Computed values

- (210) B2 BeRh surface: PBE work function 4.6 eV
- (110) CsCl-type MnV surface: r2SCAN work function 4.5 eV
- (101) GeNiPr surface (Pnma), no spin: r2SCAN work function 2.5 eV
- (10-10) Po$_2$Ra$_3$S$_3$Sc surface (P6$_3$/mcm): r2SCAN+rVV10 work function 1.8 eV
- (10-11) Al$_2$Th surface (P6/mmm): PBE work function 4.0 eV
- (103) P$_2$Pd$_2$Y surface (I4/mmm): r2SCAN+rVV10 work function 4.2 eV
- (101) B$_2$Ir$_2$Si surface (I4/mmm): PBE work function 5.1 eV
- ThCr2Si2-type BaPd2As2 (I4/mmm), (103) surface: r2SCAN work function 3.4 eV
- (120) CaSi$_2$Y surface (Pmn2$_1$): r2SCAN work function 3.5 eV
- Hf$_2$Si (dihafnium silicide) (I4/mcm), (211) face: r2SCAN work function 4.2 eV
- (0001) AsBa$_2$ surface (P-3m1): PBE work function 2.6 eV
- (001) GaTeZr surface (I4/mmm): r2SCAN+rVV10 work function 5.1 eV